{"compound": "Zr2PbC", "space_group": "P63/mmc", "method": "r2SCAN+rVV10", "net magnetization [μB/atom]": 0.00}
{"compound": "La2CrN3", "space_group": "Immm", "method": "r2SCAN+rVV10", "net magnetization [μB/atom]": 0.00}
{"compound": "MoRu4Al3", "space_group": "Im-3m", "method": "DFT-r2SCAN", "net magnetization [μB/atom]": 0.00}
{"compound": "NaCl-type PrBi", "method": "r2SCAN+rVV10", "remark": "4f moments left out", "net magnetization [μB/atom]": 0.00}
{"compound": "rhombohedral HoBiTe3", "space_group": "R3m", "method": "HSE06+D3", "remark": "4f moments left out", "net magnetization [μB/atom]": 0.00}
{"compound": "Na2BeB2O5", "space_group": "C2/c", "method": "DFT-r2SCAN", "net magnetization [μB/atom]": 0.00}
{"compound": "Li2Ga2TeS3", "space_group": "C2", "method": "r2SCAN+rVV10", "net magnetization [μB/atom]": 0.00}
{"compound": "Mg2InTaO6", "space_group": "R3", "method": "DFT-r2SCAN", "net magnetization [μB/atom]": 0.00}